DFT results

Compound, Space group, Case, Method, Remark, Result
CsTlTiF6, #156, uniaxial strain ε = -3% along [11-20], revTPSS, doubtful, harmonic mean of the directional hole effective masses 2.551 m₀
Th2N2BrCl, #11, "+3% (001) biaxial strain, out-of-plane dimension fixed", DFT-PBEsol, -, strain energy E_s 18.01 meV/atom; mean in-plane normal stress in the tension-positive convention 4.446 GPa
BaCaTi2O6, #123, +1.5% biaxial strain parallel to (001), HSE06+D3(BJ), -, theoretical min. direct gap 3.510 eV
Ga5AlN6, #146, -, DFT-PBE, -, theoretical E_gap 2.1 eV
Ti2CoCu, #123, "uniaxial ε_[100] = +2%, ε_⊥ = 0", DFT-PBE, -, electronic DOS in a window of about ±0.2 eV centered on the Fermi energy 1.185 states/eV per atom; mean Fermi speed 2.654 10⁵ m/s
WMoO6, P4mm, +1% biaxial strain in the (001) plane, DFT-r2SCAN, -, theoretical min. direct gap 0.461 eV
Pb3Hg2Se5, C2/m, -, DFT-r2SCAN, -, theoretical min. direct gap 0.477 eV
SnSi3C2Ge2, #8, -1% biaxial strain parallel to (010), DFT-PBE, -, cell volume per atom 16 A^3/atom
Co6PdGaN2, P4/mmm, -, MACE-MPA-0 (machine-learned potential), without LO-TO splitting, highest-frequency Γ mode without LO–TO splitting 498 1/cm
TaMoC2, #164, -, DFT-PBEsol, -, lowest zone-center optical phonon frequency (negative if imaginary) 144.8 1/cm
YIn3O6, R3, -, SevenNet-0 (machine-learned potential), -, cell volume per atom 14 A^3/atom
TiS3, P21/m, "+1.5% biaxial strain in the (001) plane, other dimensions held", GFN1-xTB (tight binding), doubtful, electron effective mass 2.77 m₀